{"formula": "beta-Si3N4", "sg": "P63/m", "case": "interstitial C, charge -1, spin 1/2, about Cs symmetry, nucleus: N with 1 C at 1.47 Å and 1 Si at 1.90 Å, part of the defect and with the most spin", "xc": "hybrid DFT (HSE06)", "principal ¹⁴N hyperfine value (smallest in size) [MHz]": -12.8, "principal ¹⁴N hyperfine value (middle in size) [MHz]": -14.5, "principal ¹⁴N hyperfine value (largest in size) [MHz]": 105, "core-polarization part of the isotropic ¹⁴N hyperfine coupling [MHz]": -39.8}